DFT results

We ran DFT-PBEsol on vacancy-ordered double perovskite potassium hexachlorotitanate in No. 225 (remark: doubtful) and found that its electron effective mass is 2.04 m_e.
When AsCa4KO3 in No. 187 is calculated with mBJ, the electron effective mass is 0.72 m_e.
When AgGeLa3S7 in No. 173 (+2% (0001) biaxial strain, out-of-plane dimension fixed) is calculated with DFT-PBE, the electron effective mass is 1.24 m_e.
When CuTaO3 in R-3c is calculated with PBEsol+U, the electron effective mass is 0.58 m_e.
When unstrained CdIn2Se4 (α, P-42m) is measured, the electron mass is 0.15 m_e (300 K, thermoelectric power). When α-cadmium indium selenide ((001) in-plane biaxial strain of +0.5%) is calculated with DFT-r2SCAN, the electron effective mass is 0.15 m_e.
We ran revPBE on AlFe3O6 in No. 146 (remark: doubtful) and found that its electron effective mass is 3.20 m_e.
When ordered Ba0.5Sr0.5TiO3 in No. 6 ((100) in-plane biaxial strain of +0.8%) is calculated with DFT-PBE, the electron effective mass is 0.62 m_e.
We ran LAK on Pb5SeTe4 in R-3m (-4.5% uniaxial strain along [11-20], other dimensions held) and found that its electron effective mass is 0.15 m_e.
We ran DFT-PBEsol on ordered MgSi0.5Ge0.5O3 in No. 8 ([010], [100] shear strain component = +2.25%) and found that its electron effective mass is 0.37 m_e.
When Na2Be3S4 in P-6m2 (+2.4% biaxial strain in the (0001) plane) is calculated with DFT-PBE, the electron effective mass is 0.61 m_e.
When ordered Na0.5Li0.5BiO3 in No. 146 is calculated with DFT-PBEsol, the electron effective mass is 0.53 m_e.
We ran DFT-r2SCAN on hafnium silicate (HfSiO4) in No. 166 ((0001) in-plane biaxial strain of -1.5%) and found that its electron effective mass is 0.66 m_e.
We ran DFT-r2SCAN on 2H-silver indium oxide ((0001) in-plane biaxial strain of -3%) (remark: doubtful: the differences between the cells may be largely numerical noise or rounding) and found that its electron effective mass is 0.30 m_e.
We ran mBJ on ordered Hf0.25Zr0.5Ti0.25O2 in No. 25 (remark: doubtful) and found that its electron effective mass is 1.97 m_e.
We ran PBE+U on HfO8Si2Sn in No. 71 and found that its electron effective mass is 0.35 m_e.
We ran DFT-PBE on ordered Cd0.4Zn0.6Se0.8Te0.2 in No. 44 (+3% (001) biaxial strain, out-of-plane dimension fixed) and found that its electron effective mass is 0.05 m_e.